Computed values

atomic F adsorbed on bare monoclinic ZrO2(001) (coverage 0.93 per nm²) was studied in ωB97M-V//r2SCAN+rVV10 (remark: not checked against measurements; the surface is metastable, as it has a lower form; a bond of the surface opens), where its adsorption energy (negative if bound) equals -3.62 eV and its energy of adsorption from half an isolated F$_2$ molecule equals -2.80 eV.
1,2,4-triazole adsorbed on amorphous SiO2 with 4.1 F per nm² (not dissociated, surface concentration 0.69E14 cm-2) was studied in rev-vdW-DF2//r2SCAN+rVV10 (remark: not checked against measurements; one small patch, and a learned potential made the glass; the surface is metastable, as it has a lower form), where its adsorption energy (negative if bound) equals -0.58 eV.
Within rev-vdW-DF2//r2SCAN+rVV10, O$_2$ on free-standing single-layer h-BN (not dissociated, surface concentration 0.74E14 cm-2) (remark: not checked against measurements) is found to have an adsorption energy (negative if bound) of -0.10 eV.
Within r2SCAN+rVV10, H$_2$O on amorphous HfO$_2$ with 6.7 OH/nm² (not dissociated, surface concentration 0.84E14 cm-2) (remark: not checked against measurements; one small patch, and a learned potential made the glass) is found to have an adsorption energy (negative if bound) of -0.96 eV.